Calculations on Li2In2TeS3 [C2] with r2SCAN+rVV10 shifted to the HSE06 gap yield a refractive index at 589 nm for light polarized at 29° to a of 2.43, a RI at 589 nm (along b) of 2.47 and a refractive index at 55° from [001] at a wavelength of 589 nm of 2.47.
Calculations on ZnV<sub>3</sub>O<sub>8</sub> [Cm] with r2SCAN+U shifted to the HSE06 gap yield a RI at 589 nm (along b) of 1.79, a refractive index at 4° from [001] at a wavelength of 589 nm of 2.03 and an index of refraction at 589 nm approximately perpendicular to the bc-plane of 3.16.